Simulation summary

monoclinic BaBiO3 (space group C2/m) by r²SCAN => DOS within ~0.4 eV of E_F 0.032 states/eV per atom